r2SCAN+rVV10+SOC run on cubic Ni3In7 (Im-3m) finished: DOS near E_F (about ±0.4 eV) = 0.275 states/eV per atom
HSE06 run on tetragonal Hf3ZrIr4Sb4 (P-42m) finished: DOS near E_F (about ±0.4 eV) = 0.126 states/eV per atom, formation energy referenced to the P-42m phases of HfIrSb and ZrIrSb = 13.24 meV atom⁻¹
PBEsol run on TiWCo8Al2 (P3m1), neutral Co-on-Al antisite (next to 3 Al, 12 Co and 1 Ti), 36-atom cell, from the pure elements finished: energy of formation = 1.25 eV
SevenNet-0 (machine-learned potential) run on trigonal LiCrSe2 (P-3m1) finished: cell volume per atom = 18.8 Å³/atom
optB88-vdW run on tetragonal Pb3Sn2SeTe4 (110) (I4/mmm), film thickness 6.3 Å finished: surface energy γ = 0.25 J/m2
r2SCAN run on tetragonal BaFe2Se4 (100) (I4/m), film thickness 11.5 Å finished: DOS near E_F (about ±0.2 eV) = 0.347 states/eV per atom, degree of spin polarisation around E_F = 74.10 %, maximum local spin moment = 3.013 μ_B
PBEsol run on orthorhombic NiAgCu12Ge2 (Imm2) finished: enthalpy of formation = 0.00 eV/atom
r2SCAN run on orthorhombic SrAg2Al2 (Cmme), Sn_Al (4-fold site), sublattice concentration 1/12 finished: lattice parameter a = 6.352 angstrom, b = 6.349 angstrom, c-axis length = 11.04 angstrom, doped-site bond distance d_avg, averaged over the 4 nearest neighbours = 2.801 angstrom, change in cell volume per atom = 1.246 %
r2SCAN run on Ba, (0001) slab, approximately 14 Å thick, with Ca on the outermost Ba sites finished: work function φ = 2.55 eV
LDA run on hexagonal BiTeCl (P6_3mc), isolated sheet, thickness 1 layer (remark: doubtful) finished: electron affinity = 4.29 eV
r2SCAN run on orthorhombic Y2SSe2 (Cmcm), Sb_S, sublattice concentration 1/6 finished: theoretical maximum gap around the Fermi energy = 0.475 eV, theoretical ε(lowest unoccupied) − ε(highest occupied) = 0.000 eV
OFR2 run on Mg3RhAl3Si2 (P-62m) (remark: doubtful) finished: DOS near E_F (about ±0.2 eV) = 0.377 states/eV per atom